| formula | system | method | remark | E<sub>t</sub> − E<sub>v</sub> (+1/-1), In<sub>0.5</sub>Ga<sub>0.5</sub>As [eV] |
|---|---|---|---|---|
| O_As near the Al<sub>2</sub>O<sub>3</sub>/As-terminated In<sub>0.5</sub>Ga<sub>0.5</sub>As(001) interface | in the In<sub>0.5</sub>Ga<sub>0.5</sub>As, 4.4 Å away from interface 1 with Al<sub>2</sub>O<sub>3</sub>, top (001) face, arsenic termination | HSE06 | one site in one model; includes a wider rearrangement of the stack; this method missed its lab check | 0.45 |